First-principles data

| Compound | Symmetry | Functional | Result | experiment |
|---|---|---|---|---|
| NaNbSe2 | P63/mmc, no. 194 | DFT-r2SCAN | rigidity modulus 45 GPa; Young's modulus of elasticity 110 GPa | - |
| Ni2CdB | C2/m | DFT-r2SCAN | magnetic moment per atom 0.00 Bohr magnetons per atom | - |
| ordered RbMo3Se1.5S1.5 | P-6, no. 174 | r²SCAN+rVV10 | formation energy -0.89 eV/atom | - |
| cotunnite-type SrH2 | - | DFT-r2SCAN | crystallographic density Dx 3.35 g/cc; formation energy ΔEcp relative to the most competing phases -573 meV atom⁻¹; cohesive energy 2.82 eV/atom | density 3.27 g/cm³ (distorted PbCl2 type), cohesive energy 2.69 eV per atom |
| Mn3Cu3GeP2 | P-62m, no. 189 | DFT-r2SCAN | crystallographic density Dx 6.60 g/cc; cohesive energy 3.84 eV/atom; density of states at the Fermi level 0.275 per eV per atom | - |
| Pb2PtI6 | P21/c, no. 14 | r²SCAN+rVV10 | crystallographic density Dx 7.03 g/cc; cohesive energy 2.85 eV/atom | - |
| Sr3Os2Tc2O12 | C2, no. 5 | DFT-r2SCAN | cell volume per atom 12.5 Å^3/atom | - |
| SrRuSi3 | I4mm | DFT-PBE | crystallographic density Dx 4.93 g/cc; formation energy ΔEcp relative to the most competing phases 76 meV atom⁻¹; cohesive energy 4.85 eV/atom; density of states at the Fermi level 0.44 per eV per atom | - |
| KLaAlF7 | P21, no. 4 | an optimally tuned hybrid (PBE-based) | tuned percentage of short-range HF exchange 41.6 %; position variance ⟨r²⟩ − ⟨r⟩² of the tuning Wannier function 0.64 Å² | - |
| Hf2TcOs | P4/mmm, no. 123 | DFT-r2SCAN | cell volume per atom 17.0 Å^3/atom | - |
| Pb3Zn3(TeO6)(PO4)2 | P321 | DD-r²SCANH with spin-orbit coupling | calculated band gap 5.53 eV | band gap 4.9 eV (trigonal) |
| LiFeO2 | P63mc, no. 186 | r²SCAN+U | formation energy -1.90 eV/atom | LiFeO2 (cubic, Fm-3m): formation enthalpy -1.993 eV/atom (298 K) |